First-principles data

Within DFT (PBEsol), monoclinic fergusonite NbLuO₄ ((001) biaxial strain, ε_∥ = +2%, ε_⊥ = 0) is found to have an elastic strain energy of 9.311 meV/atom and an avg. in-plane stress (+ = tension) of 5.987 GPa. tetragonal PbHfO₄ [No. 109] was studied in PBEsol0, where its volume per atom equals 12.9 Å3/atom. monoclinic TlK₂RbCl₄ [No. 10] was studied in r2SCAN meta-GGA (remark: doubtful), where its directionally averaged hole effective mass (harmonic mean) equals 1.807 m_0. Within optB88-vdW, tetragonal PdSn₃Ba [No. 107] is found to have a formation energy per atom of -0.68 eV per atom.